Q: What does HSE06 give for a Si dangling bond (backed by three O) near the interface of SiO2 on the polar faces of 4H-SiC (4.6 Å into the amorphous SiO2 from interface 1, the Si face, (0001), of 4H-SiC against SiO2, total charge 0, reaction: Si• + H2O → Si-OH + H) (remark: one path at one site in one model; not checked against measurements)?
A: The total-energy change from initial to final state is -0.45 eV.

Q: What does r²SCAN give for near-interface O vacancy in Si$_{4}$O$_{5}$N$_{2}$/Si(001) (0.8 Å into the amorphous Si4O5N2 from interface 1, total charge 0, reaction: among the atoms of Si-Si + H2, a step that breaks H-H and forms Si-H and Si-H) (remark: one path at one site in one model; not checked against measurements)?
A: The total-energy change from initial to final state is -2.08 eV.

Q: What does r²SCAN give for a Si dangling bond (backed by two Ge and one O) near the interface of HfO2/SiO2 on Si0.75Ge0.25(001) strained to Si (0.4 Å into the Si0.75Ge0.25 from interface 4, the lower (001) face of Si0.75Ge0.25 against SiO2, total charge 0, reaction: among the atoms of Si-H + HCl, a step that breaks Si-H, O-H and Hf-Cl and forms Si-Cl and H-H) (remark: one path at one site in one model; the products have a lower arrangement; not checked against measurements)?
A: The total-energy change from initial to final state is 1.13 eV.

Task: estimate the HSE06 result for a threefold-coordinated Ga with a dangling bond, bonded to two As and one O, near the interface of Al$_{2}$O$_{3}$ on the Ga-terminated GaAs(001) surface (0.8 Å into the GaAs from interface 1, the upper cation-terminated (001) face of GaAs against Al2O3, total charge 0, reaction: Ga-H + H′2 → Ga-H′ + HH′) (remark: one path at one site in one model; the start was held apart, and is no minimum; not checked against measurements).
Answer: total-energy change from initial to final state -0.95 eV

Task: estimate the HISS result for V_O near the a-SiO$_{2}$/a-InGaZnO$_{4}$ interface, model 2 (0.5 Å into the amorphous InGaZnO4 from interface 2, total charge +2, reaction: H in the O vacancy + H on a nearby anion → the vacancy + H2) (remark: one path at one site in one model; an end point may not be fully relaxed; the path dips below its end; not checked against measurements).
Answer: total-energy change from initial to final state 0.02 eV

Task: estimate the r²SCAN result for a regular Hf-O bond near the interface of amorphous HfO2 on amorphous SiO2 (2.1 Å into the amorphous HfO2 from interface 1, total charge 0, reaction: among the atoms of Hf-O + NH3, a step that breaks Hf-O, Hf-O, Hf-O, Hf-O, Hf-O, Hf-O, Hf-O and N-H and forms Hf-O, Hf-N, Hf-O and O-H) (remark: one path at one site in one model; an end point may not be fully relaxed; not checked against measurements).
Answer: total-energy change from initial to final state 2.50 eV

Q: What does r²SCAN+rVV10 give for near-interface Ge dangling bond (back bonds: 2 Ge, 1 O) in GeO$_{2}$ on Ge(001) (0.9 Å into the Ge from interface 1, total charge 0, reaction: Ge-H + H′2 → Ge-H′ + HH′) (remark: one path at one site in one model; an end point may not be fully relaxed; the path dips below its end; not checked against measurements)?
A: The total-energy change from initial to final state is -0.19 eV.

Task: estimate the HSE06 result for a Ga dangling bond back-bonded to three N atoms near the SiO$_{2}$/GaN(1$\bar{1}$00) interface (0.7 Å into the GaN from interface 2, total charge 0, reaction: Ga• + H2 → Ga-H + H) (remark: one path at one site in one model; not checked against measurements).
Answer: total-energy change from initial to final state 1.20 eV

Q: What does HISS give for a Si dangling bond (backed by three N) near the interface of Si3N4 on the polar faces of Al0.25Ga0.75N (1.0 Å into the amorphous Si3N4 from interface 2, the N face, (000-1), of Al0.25Ga0.75N against Si3N4, total charge 0, reaction: Si-H → bare Si + H on a nearby anion) (remark: one path at one site in one model; not checked against measurements)?
A: The total-energy change from initial to final state is 1.75 eV.

Q: What does r²SCAN give for a regular O atom near the interface of an amorphous Al$_{2}$O$_{3}$ film on a bixbyite In$_{2}$O$_{3}$(001) surface (1.9 Å into the amorphous Al2O3 from interface 1, total charge +1, reaction: O-H → H on another O, sought towards the channel's middle) (remark: one path at one site in one model; the reactants have a lower arrangement; the products have a lower arrangement; not checked against measurements)?
A: The total-energy change from initial to final state is -0.26 eV.

Task: estimate the r²SCAN result for an AsGaIn≡As• centre near the interface of Al$_{2}$O$_{3}$ on As-terminated In$_{0.5}$Ga$_{0.5}$As(001) (1.3 Å into the In0.5Ga0.5As from interface 1, the upper As-terminated (001) face of In0.5Ga0.5As against Al2O3, total charge 0, reaction: As-H + HF → As-F + H2) (remark: one path at one site in one model; an end point may not be fully relaxed; the path dips below its start; not checked against measurements).
Answer: total-energy change from initial to final state 0.23 eV

Task: estimate the r²SCAN+rVV10 result for regular Al-O bond near the a-Al$_{2}$O$_{3}$/a-InGaZn$_{4}$O$_{7}$ interface (1.3 Å into the amorphous Al2O3 from interface 2, total charge 0, reaction: among the atoms of Al-O + HF, a step that breaks Ga-O, In-O, Zn-F, Zn-O, O-Al, O-H, Al-O and Al-O and forms In-O, Zn-O, O-Al, O-H, O-Al, Al-O, Al-F and Al-F) (remark: one path at one site in one model; not checked against measurements).
Answer: total-energy change from initial to final state 0.40 eV

Task: estimate the r²SCAN result for an Ga3≡N• dangling bond near the Al$_{2}$O$_{3}$/GaN(0001) interface (1.1 Å into the GaN from interface 2, the N face, (000-1), of GaN against Al2O3, total charge +1, reaction: among the atoms of N-H + H on an anion, a step that breaks N-H, Al-O, Al-O, Al-O and O-H and forms N-H, Al-O, O-Al, Al-O and O-H) (remark: one path at one site in one model; not checked against measurements).
Answer: total-energy change from initial to final state -0.28 eV

Task: estimate the RPBE result for V_O near the orthorhombic Hf$_{0.5}$Zr$_{0.5}$O$_{2}$(100)/amorphous SiO$_{2}$ interface (0.7 Å into the orthorhombic Hf0.5Zr0.5O2 from interface 1, total charge 0, reaction: the O vacancy + H2 → 2 H on its cations) (remark: one path at one site in one model; the start was held apart, and is no minimum; the H2 is bound to the site; not checked against measurements).
Answer: total-energy change from initial to final state -1.82 eV

Q: What does LC-ωPBE give for a threefold-coordinated Si atom (Si_3≡Si•) near the interface of HfO$_{2}$/SiO$_{2}$ on Si(001) (0.6 Å into the Si from interface 4, the lower (001) face of Si against SiO2, total charge 0, reaction: Si• + H2 → Si-H + H) (remark: one path at one site in one model; the released atom ends up bonded, not free; an end point may not be fully relaxed; the path dips below its end; the same calculation in HSE06 missed its lab check)?
A: The total-energy change from initial to final state is 0.43 eV.

Task: estimate the RPBE result for a threefold-coordinated Si atom (O_3≡Si•) near the interface of SiO$_{2}$ on Si(001) (model 2) (2.6 Å into the amorphous SiO2 from interface 1, total charge 0, reaction: among the atoms of Si• + HCl, a step that breaks H-Cl and Si-H and forms Si-H and Si-Cl) (remark: one path at one site in one model; not checked against measurements).
Answer: total-energy change from initial to final state 0.98 eV